DFT results

Li4I3Br (space group No. 121) | hybrid DFT (HSE06) | calculated bandgap energy: 5.4 eV
Mg2MnPBr3 (space group No. 156) | DFT (r2SCAN) | formation energy: -1.3 eV atom⁻¹
LiBaF3 (space group P63/mmc) | DFT (r2SCAN) | mass per unit volume: 5.27 g cm⁻³ | energy above the lowest-energy combination of other phases: 24 meV/atom | atomization energy per atom: 5.02 eV atom⁻¹ [measured: LiBaF3 (Pm-3m): density = 5.2 g/cm³]
Li5Ni3N3 (space group No. 189) | the RPA on formation and cohesion (on PBEsol's orbitals) | random-phase-approximation (RPA) formation energy: -0.32 eV atom⁻¹